DFT results

NH₂/H-terminated AlN(101̄0), with one NH₂ per surface Al and one H per surface N, reaction N-H* + N-AlMe(OiPr)* → (N)2Al(OiPr)* + CH4 (later ligand exchange; following N-H* + AlMe2(OiPr) → N-AlMe(OiPr)* + CH4; the grafted Al is bonded to one N and one NH2 of the surface), 0.93 nm² cell by RPBE//r²SCAN+rVV10 (remark: r2SCAN+rVV10 missed its lab check on barriers; may be largely strain) → activation energy Ea 1.46 eV, reverse activation barrier measured from the adsorbed final state 1.53 eV
wurtzite AlN with Sc on 16.7% of the cation sites, (0001) film at -1% biaxial strain, one quasi-random Al40Sc8N48 cell by LDA (remark: not checked against measurements) → low-frequency dielectric constant for E ⊥ c, clamped cell 8.83, low-frequency dielectric constant for E ∥ c, clamped cell 10.95
the reaction CH3C(C)OH* → CH3CC* + OH* on Ru(0001) by harmonic transition-state theory on r²SCAN+rVV10//rev-vdW-DF2 (remark: the same calculation in rev-vdW-DF2 missed its lab check on barriers) → base-10 logarithm of the forward reaction rate constant in s⁻¹ at 200 °C 7.1, base-10 logarithm of the forward reaction rate constant in s⁻¹ at 300 °C 8.1, base-10 logarithm of the forward reaction rate constant in s⁻¹ at 400 °C 8.8, log10(k_rev/s⁻¹) at 300 °C, per site at unit coverages 2.0
wz-GaN with a cation-site Gd concentration of 16.7%, (0001) film at +1% biaxial strain, one quasi-random Ga40Gd8N48 cell, single domain by r2SCAN (remark: not checked against measurements) → elastic stiffness constant C11 270 GPa, elastic stiffness constant C12 117 GPa, elastic stiffness constant C13 104 GPa, elastic stiffness constant C33 273 GPa, elastic stiffness constant C44 78 GPa
Ta₂N in P3̄1m, no. 162, Si_Ta center, rich limits set by the pure elements or spontaneous vacancies, ignoring other compounds by r2SCAN (remark: not checked against measurements) → solution energy of Si under Ta-rich conditions, relative to bulk Si 3.14 eV, solution energy of Si under N-rich conditions, relative to bulk Si 1.60 eV
amorphous InGaZnO₄ (a-InGaZnO₄), Ga atom (bonded to 4 O; 3.38 Å from the defect) at an O vacancy holding one H (charge +1; as H on metal; the missing O was bonded to 2 Ga and 1 Zn; nearest metals Zn at 2.2 Å, Ga at 2.2 Å, Ga at 2.4 Å, Zn at 2.8 Å and Ga at 3.2 Å) by r2SCAN (remark: such values missed their lab check; a learned potential made the glass) → ⁷¹Ga quadrupolar coupling constant C_Q -15.5 MHz, asymmetry ηQ of the quadrupole coupling tensor 0.73
clean Si(111)-2×2 with adatoms, reaction AsH3(g) → AsH2* + H* (dissociative adsorption; AsH2 goes to the Si adatom and H to the Si rest atom) at an adatom and the nearest rest atom (bare Si and bare Si), 1.54 nm² cell by rev-vdW-DF2//r²SCAN+rVV10 (remark: r2SCAN+rVV10 missed its lab check on barriers) → activation barrier from the adsorbed state 0.06 eV, ETS − E(separated reactants) -0.17 eV, activation energy of the reverse reaction 1.71 eV
amorphous InGaZnO_x (In/Ga/Zn molar ratio 2/2/1), O atom (bonded to 2 Ga and 1 Zn; 3.46 Å from the defect) at interstitial H (charge +1; as a hydroxyl; nearest metals Zn at 2.3 Å, In at 2.5 Å, Zn at 2.6 Å, In at 2.6 Å and In at 2.8 Å) by r2SCAN (remark: such values missed their lab check; a learned potential made the glass) → electric quadrupole coupling constant C_Q of the O-17 nucleus 5.16 MHz, asymmetry ηQ of the quadrupole coupling tensor 0.63